formula & symmetry & method & remark & E$_{form}$ [eV per atom] \\
\hline
CAsO3 & R-3m & r²SCAN+D3(BJ) & - & -0.9 \\
NaAsSe$_{3}$ & C2/m, no. 12 & PET-OMat-S (machine-learned potential) & doubtful: it relaxed to a cell whose proportions differ from the given one's by over 8% & -0.4 \\
Ca$_{2}$AgGa & P4/mmm, no. 123 & r²SCAN & - & -0.4 \\
ScRh3C & Pm-3m & HSE06 & doubtful: it includes the strain energy of another functional's geometry & -0.7 \\
SrTi2Pt2 & I4/mmm & MS1 & doubtful: it includes the strain energy of another functional's geometry & -0.8 \\
TaCo$_{2}$Al & P4/mmm, no. 123 & HSE06 & - & -0.1 \\
Sr$_{4}$Ir$_{4}$CdInSi$_{2}$ & I4mm, no. 107 & PET-OMat-S (machine-learned potential) & - & -0.5 \\
BeCd$_{3}$TeS$_{3}$ & R3m, no. 160 & PBEsol+D3 & - & -0.6 \\
ScRhIn$_{5}$ & P4/mmm, no. 123 & HSE06 & - & -0.5 \\
6H hexagonal perovskite Ba$_{3}$SrTa$_{2}$O$_{9}$ & - & HSE06 & - & -3.1 \\
Zr$_{6}$In$_{2}$N & Fm$\bar{3}$m, no. 225 & PBEsol & - & -0.6 \\
YPd$_{2}$Ge$_{2}$ & I4/mmm, no. 139 & OFR2 & - & -0.8 \\
MgBi2HfO6 & R3 & HSE06 & - & -2.2 \\
BeZnS$_{2}$ & Cm, no. 8 & PET-OMAD-S (machine-learned potential) & - & -1.0 \\
Cu$_{2}$InBS$_{4}$ & I$\bar{4}$, no. 82 & PET-OMAD-S (machine-learned potential) & - & -0.4 \\
ordered PbSe$_{0.8}$Te$_{0.2}$ & R3m, no. 160 & LDA & doubtful: it includes the strain energy of another functional's geometry & -0.3 \\